DFT results

Cr2N5Zr3 (#12), (100) slab, slab thickness = 8.8 Å; HSE12s (remark: doubtful: it includes the strain energy of another functional's geometry); surface energy: 1.82 J/m2
Ga2Mn2Sn (#164), (0001) slab, slab thickness = 14.9 Å; MACE-MPA-0 (machine-learned potential); surface energy: 1.18 J/m2